## Ni2Si (Pnma, #62), nickel-on-silicon-site plus silicon monovacancy pair
RPBE results
remark: not checked against measurements
binding energy E_b for Si vacancy and Ni on Si's site (positive if bound): -0.02 eV

## Re2Al (I4/mmm, #139), aluminum-on-rhenium-site plus rhenium monovacancy pair
r2SCAN meta-GGA results
remark: not checked against measurements; uses lower magnetic states in which it wasn't relaxed
binding energy E_b for Re vacancy and Al on Re's site (positive if bound): 0.96 eV